Compound & Symmetry & System & Method & Remark & Electron affinity [eV] & measured \\
\hline
beta-Ge3N4 & P63/m & (0001) surface, 4.7 Å film & DFT-PBE & - & 5.77 & - \\
2H β-GaSe & - & sheet, 2 layers & DFT (LDA) & - & 4.37 & GaSe (phase not stated): electron affinity = 3.35 eV \\
SiO2 & - & (0001) film, about 7 Å thick, with Se for the outermost O & DFT-PBEsol & - & 4.15 & - \\
In2Si2O7 (110) & C2/m, #12 & 5.2 Å film & PBE+D3(BJ) & - & 5.32 & - \\
WSeTe & P63mc & sheet, 2 layers & DFT (LDA) & doubtful & 4.57 & - \\
wurtzite CdS & P63mc & (11-20) surface, 8.2 Å film & DFT-PBEsol & - & 4.26 & CdS (P63mc): electron affinity = 4.5 eV (approximate value) \\
hexagonal-diamond Ge (11-20) & - & 4.1 Å film, hydrogen-capped & SCAN & - & 2.69 & - \\
tetragonal GeO2 (100) & - & 6.6 Å film & DFT-PBEsol & - & 6.07 & - \\
ordered In0.5Ga0.5Sb (11-20) & P3m1, #156 & 6.7 Å film & DFT-PBEsol & - & 4.45 & - \\
Sr2HfTiO6 (100) & I4/m, #87 & 11.2 Å film & RPBE & - & 2.95 & - \\
LaSH (100) & P4/nmm, #129 & 4.1 Å film & revPBE+D3(BJ) & - & 2.66 & - \\
Ca2PbF6 (10-10) & P-3m1, #164 & 3.5 Å film & DFT-PBE & - & 3.52 & - \\
InGa2Al2As5 & Cm & (010) surface, 8.2 Å film & DFT (LDA) & - & 4.12 & - \\
tetragonal SiS2 (110) & I-42d, #122 & 12.0 Å film & PBE+D3 & - & 4.14 & - \\
Ga2Al3P2As3 (100) & Imm2, #44 & 6.0 Å film & DFT-PBEsol & - & 4.94 & - \\
GaAl2N3 & - & (010) film, about 14 Å thick ({110} on the underlying cubic axes), with Y for the outermost Al & DFT (LDA) & - & 2.05 & - \\
ordered GeS0.2Te0.8 (010) & Cm, #8 & 6.2 Å film & DFT-PBE & - & 4.27 & - \\
Zn2STe & R3m & (11-20) surface, 4.1 Å film & PBE+D3 & - & 2.59 & - \\
rhombohedral Sb2Se3 & - & sheet, 3 layers & HSE06+D3(BJ) & - & 4.90 & Sb2Se3 (Pnma): electron affinity = 4.15 eV \\
O'3-NaNiO2 (100) & C2/m, #12 & 10.1 Å film & DFT (r2SCAN) & - & 5.60 & - \\
HfZrN2I2 & R3m, #160 & sheet, 2 layers & HSEsol & doubtful & 4.01 & - \\
LiC & Immm & (100) surface, 7.3 Å film & LAK & - & 2.27 & - \\
ordered W0.5Mo0.5Te2 & Pmma, #51 & sheet, 1 layer & HSE06@PBE & - & 3.38 & - \\
ZrTiP2Cl2 & Pm & sheet, 2 layers & r2SCAN+D3(BJ) & doubtful & 5.32 & - \\